Calculated properties

When a Zn atom (bonded to 4 O; 2.70 Å from the defect) at interstitial H (charge -1; as a hydroxyl; nearest metals Ga at 2.2 Å, Ga at 2.3 Å, Ga at 2.6 Å, Zn at 2.7 Å and Ga at 2.8 Å) in amorphous InGaZnO4 (cooled at 270 K/ps) is calculated with r2SCAN (remark: not checked against measurements; a learned potential made the glass; metals trap two of the electrons, and in HSE06 such forms are almost never as stable as charge +1; includes a lasting rearrangement of the glass; without the cell's charged background, about 0.2 eV higher per unit of positive charge; with the core hole its sign may differ), the Zn 1s binding energy shift in the initial-state approximation, relative to the Zn mean in the pristine film is 0.36 eV and the change in the atom's initial-state Zn 1s binding energy on introducing the defect is 0.30 eV.